First-principles data

LaCu2GeSi (I4mm) by vdW-DF3-opt2 → formation enthalpy -0.6 eV/atom
trigonal GaMg$_{2}$La$_{3}$ (P$\bar{3}$m1) by mBEEF → DOS near E$_{F}$ (about ±0.2 eV) 0.933 states/eV per atom
In2Al3As3P2 (R3m) by HISS+SOC → theoretical lowest direct band-gap energy E$_{dir}$ 2.523 eV
trigonal SnSiC (P$\bar{3}$m1), uniaxial strain ε = -1.5% along [1$\bar{1}$00] by PBEsol → cell volume per atom 17 Å3/atom
cubic In$_{2}$Ba (Fd$\bar{3}$m) by PBEsol+D3(BJ) → cell volume per atom 28 Å3/atom
cubic MgCaGe (F$\bar{4}$3m), lattice parameters set to CaMgSi values by r²SCAN → theoretical lowest direct band-gap energy E$_{dir}$ 1.477 eV
In3Sn (Pm-3m) by r²SCAN → cell volume per atom 27 Å3/atom
orthorhombic Zn$_{2}$MgO$_{3}$ (Immm) by r²SCAN → energy relative to the Imm2 phase 18.99 meV/atom